Calculations on the band of the symmetric Si-H stretch of SiH2 bonded to two Si (one mode per cell) at the reacting site after the step SiH2(g) → SiH2* (at the two atoms of one dimer (bare Si and bare Si)) on clean, 2×1-reconstructed (001) face of silicon (2.4 nm² cell) with rev-vdW-DF2 (remark: the product may have lower forms) yield a harmonic frequency of 2120 cm^-1. With DFT (r2SCAN), we obtain for B_i in alpha-quartz silica (charge +1, C1 symmetry, local vibrational mode: the 3rd highest of 3, mainly a stretch of O-B, in a phonon gap) (remark: its lab check passed, but had no case like this; the structure may be metastable in r2SCAN; may lie within the host's longitudinal optical band) a harmonic vibrational frequency of 910 cm^-1 and a harmonic local-mode frequency with boron-10 substituted for the defect's boron-11 atom of 930 cm^-1.